formula & system & functional & average bismuth–host bond length in the first atomic layer of the surface [Å] & mean Bi–host bond distance with Bi in the 2nd atomic layer [Å] & mean Bi–host bond length in the third atomic layer (between the dimer rows) [Å] & mean Bi–host bond length in the fourth atomic layer (between the dimer rows) [Å] & average bond length between a Bi atom in the sixth atomic layer and its host neighbors [Å] & average length of the Bi–host bonds in the ninth atomic layer [Å] \\
\hline
bare Si(001)-2×1 in a supercell containing four dimers & neutral Bi atom on Si's site, periodic surface cell, 1.18 nm² & r2SCAN+rVV10 & 2.70 & 2.68 & 2.66 & 2.65 & 2.62 & 2.62 \\